Computed values

formula & space group & case & method & remark & result \\
\hline
NaAg3S2 & Fd-3m & point defect Ag_Na^0, 24-atom supercell, referenced to the pure elements & rev-vdW-DF2 & doubtful: it includes the strain energy of another functional's geometry & ΔEf 2.05 eV \\
Rb2Mn3S4 & C2/m & - & PBEsol+DMFT & not the ground state & maximum PM-phase persistent d-shell moment 4.729 μ_B; largest instantaneous d-shell magnetic moment 4.757 μ_B \\
WCrCo2 & P4/mmm & point defect V_Cr^0, 32 atoms/cell & r²SCAN & - & mean density of states in a window of roughly ±0.4 eV centred on EF 0.873 states/eV per atom \\
MgAg2SiSe4 & I-42m & point defect Cu_Ag, dopant: Cu, 25% & HSE06 & - & cell parameter a 5.772 Å; unit cell dimension c 11.76 Å; mean dopant-site bond length (CN = 4) 2.471 Å; per-atom volume change ΔV/V0 -3.144 % \\
Ti5Mo & P-1 & - & r²SCAN & - & mean density of states in a window of roughly ±0.2 eV centred on EF 1.125 states/eV per atom \\
Ca2Pd4InSb3 & P-4m2 & neutral Sb-on-Ca antisite, 30-atom cell, from the pure elements & PET-OMAD-S (machine-learned potential) & - & ΔEf 2.71 eV \\
Sc3CoAl5 & Amm2 & point defect V_Al^0 (6-fold site), 36-atom supercell, referenced to the pure elements & r²SCAN & - & ΔEf 2.23 eV \\
LiLuSe2 & R-3m & - & PBEsol & - & atomic volume 21.3 Å³/atom \\
La2PdAgGe2(11-20) surface & P-6m2 & slab thickness = 6.6 Å & r²SCAN & - & computed energy gap 0.00 eV \\
V5MoMn4(101) surface & P4/mmm & slab thickness = 5.6 Å & r²SCAN & - & mean nearest-neighbor separation 2.328 Å; slab thickness d between the centres of the outermost atoms 4.832 Å; closest atom–atom distance 2.266 Å \\
HfVGa(100) surface & P4/nmm & slab thickness = 7.4 Å & LDA & - & WF 4.14 eV \\
Sc3Ru2IrAl3 & P-62m & point defect V_Ru^0, 27-atom supercell, referenced to the pure elements & PET-OMat-S (machine-learned potential) & - & ΔEf 1.21 eV \\